Calculated properties

| formula | space group | method | remark | bulk modulus [GPa] | experiment |
|---|---|---|---|---|---|
| SrO4 (strontium superoxide) | C2/c | DFT-PBEsol | - | 65 | - |
| Ni4AuGa3 | P4/mmm | DFT-PBEsol | - | 182 | - |
| Ru2Co3Ag | P4/mmm | DFT-PBEsol | doubtful | 215 | - |
| Li2GeS3 (lithium metathiogermanate) | Cc | MACE-MPA-0 (machine-learned potential) | - | 32 | - |
| ordered Cs0.5Na0.5AgSe | P-3m1 | DFT-PBEsol | - | 34 | - |
| NaCaAsO4 | I-4 | DFT-PBEsol | - | 35 | - |
| WNi3Pt | Cm | DFT-PBEsol | - | 275 | - |
| Ba3Pb3Sr2Ta4O18 | P-6 | DFT-PBEsol | - | 90 | - |
| Cs2SrF4 | I4/mmm | DFT-PBEsol | - | 33 | - |
| RbHgBiCl6 | P312 | MACE-MPA-0 (machine-learned potential) | - | 11 | - |
| ordered HgS0.8Te0.2 | R3m | DFT-PBEsol | - | 54 | - |
| Ta3Cu2 | I4/mmm | SevenNet-l3i5 (machine-learned potential) | - | 185 | - |
| Pb3GeSi6 | R3m | PET-OMat-S (machine-learned potential) | - | 50 | - |
| ordered Hf0.5Zr0.5N | P63/mmc | DFT-PBEsol | - | 270 | - |
| ScAu4Sn | F-43m | DFT-PBEsol | - | 127 | - |
| ordered Cd0.25Zn0.75Te0.5S0.5 | Amm2 | DFT-PBEsol | - | 58 | - |
| Pd3Pt3Ag2 | C2/m | DFT-PBEsol | - | 211 | - |
| CaMg2As2O8 | P-3 | MACE-MPA-0 (machine-learned potential) | - | 71 | - |
| In2GaP2Sb | I-4m2 | DFT-PBEsol | - | 60 | - |
| ordered PtI0.75Br1.25 | P1 | DFT-PBEsol | - | 11 | - |
| Pt5Zn | C2/m | MACE-MPA-0 (machine-learned potential) | - | 229 | - |
| WHfSi2 | Imm2 | DFT-PBEsol | - | 175 | - |
| Mo2RuAl3 | P63/mmc | DFT-PBEsol | - | 194 | - |
| SiC (silicon carbide) | I212121 | DFT-PBEsol | - | 192 | SiC (β (cubic), F-43m): bulk modulus = 224 GPa |